Simulation summary

1. Mn3 Pb1 (P4mm, No. 99): MACE-MPA-0 (machine-learned potential) (remark: doubtful) formation enthalpy 0.39 eV/atom
2. Ag2 Mg1 S4 Si1 (I-42m, No. 121): LDA (remark: doubtful: it includes the strain energy of another functional's geometry) formation enthalpy -0.70 eV/atom
3. Al2 Co4 Nb1 Ni2 Ti3 (Cm, No. 8): LDA (remark: doubtful: it includes the strain energy of another functional's geometry) formation enthalpy -0.45 eV/atom
4. Ag3 As1 Se4 (P-43m, No. 215): r²SCAN formation enthalpy -0.07 eV/atom
5. Al4 Ga2 P3 Sb3 (P-4m2, No. 115): SOGGA formation enthalpy -0.17 eV/atom
6. Si5 Sn1 (C2/m, No. 12): GGA-PBEsol formation enthalpy 0.07 eV/atom
7. Ba1 Ni1 Se3 (P6<sub>3</sub>/mmc, No. 194): r²SCAN formation enthalpy -1.03 eV/atom
8. Mg1 Ni3 S4 (P-43m, No. 215): r2SCAN+rVV10 formation enthalpy -0.44 eV/atom
9. ordered ZnS<sub>0.2</sub>Se<sub>0.6</sub>Te<sub>0.2</sub> (R3m, No. 160): PET-MAD-S 1.6 (machine-learned potential) formation enthalpy -0.82 eV/atom
10. Ba2 Cr1 Nb1 S6 (Fm-3m, No. 225): LDA (remark: not the ground state; doubtful: it includes the strain energy of another functional's geometry) formation enthalpy -1.56 eV/atom
11. ScPd2AgGa2 (P-3m1): LDA (remark: doubtful: it includes the strain energy of another functional's geometry) formation enthalpy -0.63 eV/atom
12. Al1 Cu2 Ni1 (P4/mmm, No. 123): GGA-PBEsol formation enthalpy -0.30 eV/atom